compound & symmetry & system & theory & remark & binding energy (positive for attraction) [eV] \\
\hline
Al & #225 & Si_Al-O_i pair, 108-site supercell, 4.41 Å apart, sharing 1 host neighbour, O beside 4 Al & RPBE on rescaled r2SCAN geometries & not checked against measurements; takes r2SCAN's k-mesh correction, which is too large for this functional & -0.003 \\